Computed values

When Cd2GeAs4 [No. 62] is calculated with r²SCAN, the electron Frohlich coupling is 0.186, the electron polaron binding is 3.0 meV, the electron polaron mass is 0.14 m_e, the hole Frohlich coupling is 0.376, the hole polaron binding is 6.2 meV and the hole polaron mass is 0.55 m_e.

When Mg3HgS4 [No. 215] is calculated with r²SCAN, the electron Frohlich coupling is 1.00, the electron polaron binding is 35 meV, the electron polaron mass is 0.28 m_e, the hole Frohlich coupling is 2.61, the hole polaron binding is 94 meV and the hole polaron mass is 2.8 m_e.

We ran r²SCAN+rVV10 and r²SCAN on Ba2Ca2SbAsO [No. 107] and found that its electron Frohlich coupling is 0.936, its electron polaron binding is 24 meV, its electron polaron mass is 0.25 m_e, its hole Frohlich coupling is 1.15, its hole polaron binding is 30 meV and its hole polaron mass is 0.40 m_e.

When NaErS2 [No. 166] is calculated with r²SCAN, the electron Frohlich coupling is 1.87, the electron polaron binding is 73 meV, the electron polaron mass is 0.80 m_e, the hole Frohlich coupling is 2.24, the hole polaron binding is 87 meV and the hole polaron mass is 1.5 m_e.